| Crystal | Space group | Functional | Remark | Energy relative to the composition-weighted average of Ta2Pd3 and Ta2Pt3 in their I4/mmm forms [meV atom⁻¹] |
|---|---|---|---|---|
| Ta4Pd5Pt | Cmmm | LDA | doubtful: it includes the strain energy of another functional's geometry | -25.00 |